| crystal | symmetry | functional | remark | formation enthalpy [eV/atom] |
|---|---|---|---|---|
| half-Heusler SnRhTa | - | PBEsol | - | -0.47 |
| PbMg2S3 | P-3m1 | r2SCAN | - | -1.30 |
| Al2CuV | P4/mmm | r2SCAN | - | -0.30 |
| Rh2ZrSc | P4/mmm | r2SCAN+rVV10 | - | -0.94 |
| W2TaTi | F-43m | PBEsol | - | -0.04 |
| TiSnS2Se2 | Pm | HSE06+D3(BJ) | - | -0.90 |
| Sr2Zn2GeSn | P-6m2 | AM05+SOC | doubtful: it includes the strain energy of another functional's geometry | -0.49 |
| NiTaP2 | P63/mmc | SevenNet-l3i5 (machine-learned potential) | - | -0.64 |
| CGe2Si2 | Imm2 | LDA | doubtful: it includes the strain energy of another functional's geometry | 0.37 |
| HgAg2SiSSe3 | Cm | PET-MAD-S 1.6 (machine-learned potential) | - | -0.35 |
| BaPb3SbSe2Br | Immm | PET-OMAD-S (machine-learned potential) | - | -0.73 |
| LaMo2Ge2C | P4/mmm | PBEsol | - | -0.48 |
| SnHf2Se5Te | Cm | r2SCAN+rVV10+SOC | - | -1.07 |
| InGeSb | Cm | optB88-vdW | doubtful: it includes the strain energy of another functional's geometry | 0.19 |
| ZnCu2SiSeSTe2 | Cm | r2SCAN | - | -0.36 |
| D03 Fe3Ga | Fm-3m | SevenNet-l3i5 (machine-learned potential) | - | -0.17 |